Computed values

HSE06 on r²SCAN geometries gives an O atom (bonded to 1 In and 2 Ga; 3.05 Å from the defect) (the higher in coupling of 2 such) at an O vacancy (charge +2; the missing O was bonded to 1 In and 2 Ga; nearest metals In at 2.1 Å, Ga at 2.2 Å, Ga at 2.3 Å, Ga at 2.7 Å and Ga at 3.2 Å) in amorphous indium-gallium oxide (1:1 In:Ga) (remark: such values missed their lab check; a learned potential made the glass; includes a lasting rearrangement of the glass) a ¹⁷O NMR quadrupolar coupling parameter C_Q of 6.82 MHz.

r2SCAN predicts that interstitial H in loosely packed, low-density amorphous InGaZnO4 (4.75 g/cm³) (structure 4, 168 atoms per cell) (remark: a learned potential made the glass; not checked against measurements) has a mean O-site energy relative to the most stable form identified, over all O sites, +1 charge state of 0.88 eV and a σ(E) across all O sites at charge +1 of 0.41 eV.

ωB97X-D3(BJ) predicts that the reactant complex of the gas-phase reaction HfCpCl3 + Si(OSiH3)3 → HfCpCl2 + SiCl(OSiH3)3 (doublet; second reactant: a molecular model of an E′ centre, which is a threefold Si with an unpaired electron; surface modeled: silica) has a Hf–Cl distance (bond broken in the reaction) of 2.40 angstrom, a Mayer bond order of the Hf–Cl bond broken in the reaction of 0.91, a separation of the silicon and chlorine atoms between which the reaction forms a bond of 3.08 angstrom and a Mayer bond order of the new Si–Cl bond made by the reaction of 0.11.

r2SCAN predicts that a-In-Zn-O (In:Zn = 2:1) containing an H_i defect (remark: a learned potential made the glass; not checked against measurements; the RPA puts such levels lower in energy; some of its traps are shallow in r2SCAN, and may ionise in a larger cell) has a σ of ε(+1/-1) over sites of 0.24 eV, a standard deviation among sites of the charge-state transition level (+1/-1), after any energetically downhill hop in either charge state of 0.24 eV and a standard deviation across defect sites of the +1/-1 thermodynamic transition level (non-hydride configurations excluded at charge -1) of 0.23 eV.

harmonic transition-state theory on rev-vdW-DF2 gives the elementary step CCF3* + * → CCF2* + F* on Ir(111) (remark: this method missed its lab check on barriers) a log10 of the forward rate constant in s⁻¹ at 200 °C of 1.0, a log10 of the forward rate constant in s⁻¹ at 300 °C of 3.1, a log10 of the forward rate constant in s⁻¹ at 400 °C of 4.5 and a log10 k_b (s⁻¹ per site, unit coverages) at 300 °C of 6.8.

r²SCAN+rVV10 predicts that ZrO2:Ca (Pca2₁, 3.12% cation-site substitution, 1.56% of O sites vacant for charge balance) ((001) film, 0% epitaxial strain, one Zr31CaO63 SQS supercell) has a cell volume per cation of 34.07 Å^3, a mean polar displacement of the anions from their fluorite sites of 0.275 angstrom and an average biaxial film stress σ_f (compressive negative) of 0.0 GPa.

PBEsol on r²SCAN+rVV10 geometries predicts that a shorted capacitor of polar (Pca21) Hf0.5Zr0.5O2 (001) between N-ended MoN(0001) electrodes (8 cation planes thick, ordered alloy, NiAs-type MoN strained to fit the film, abrupt single-domain model, polarization counted from cubic fluorite) (remark: the same calculation in HSE06 missed its lab check; the electrode is strained by up to 8.1%; an electrode reconstructed) has an n-type Schottky barrier with polarisation pointing away from the interface of 2.27 eV, an electron barrier height for polarization directed toward the interface of 2.61 eV, a hole barrier height for polarization directed away from the interface of 1.80 eV and a hole Schottky barrier height with polarization pointing toward the interface of 1.45 eV.

r2SCAN predicts that a defect pair of a N atom occupying an O lattice site and the H interstitial (N_O–H_i) in α-Al2O3 (space group R-3c, rhombohedral) (charge 0, C1 symmetry, local vibrational mode: the 3rd highest of 3, a bend or wag of H across its bond to N) has a harm. freq. of 982 cm⁻¹ and a harmonic LVM frequency (defect nitrogen as ¹⁵N instead of ¹⁴N) of 973 cm⁻¹.